DFT results

At the r2SCAN+rVV10 level, the etch step (*O)3Si(OH) + HF(g) + NH3(g) → (*O)3SiF + H2O(g) + NH3(g) (HF replacing OH, with NH3 as the proton's relay) on amorphous SiO2 slab with an areal density of 4.1 OH per nm² (at a site where one Si atom starts bonded to O at 1.59, O at 1.61, O at 1.64, O at 1.65 Å, 1.45 nm² cell) (remark: one patch of a glass that a learned potential made; one site of one small amorphous model; the surface is metastable, as it has a lower form) shows a length of the Si–F bond formed in the reaction, in the product geometry of 1.58 angstrom.
At the r2SCAN+rVV10 level, the etch step (*Si)2(*SiF)SiF + F2(g) → (*Si)(*SiF)SiF2 + *SiF (F2 breaking the Si-Si back bond; biaxially strained by +2%) on Si(100)-(2×1), with one F on each dimer atom (1.23 nm² cell) shows a length of the new Si-F bond in the product (shorter of two) of 1.58 Å and a length of the new Si-F bond in the product (longer of two) of 1.63 Å.